[HSE06] monoclinic LiSeAsS (Cm) (remark: doubtful: it includes the strain energy of another functional's geometry): energy of formation = -0.64 eV per atom
[TPSS] monoclinic Mo₃S₂Se₄ (Cm) (remark: doubtful: it includes the strain energy of another functional's geometry): energy of formation = -0.73 eV per atom
[PBEsol] rhombohedral Co₃PdNi₄ (R3m), copper replacing nickel (CuNi) (site 2 of 4), 6.25% Cu substitution: lattice constant a = 2.512 Å, lattice constant c = 48.63 Å, mean distance from the doped site to its 12 nearest neighbours = 2.495 Å, change in volume per atom = 0.261 %
[PBEsol] monoclinic La₃YO₆ (Cm): mean electron mass = 1.24 electron masses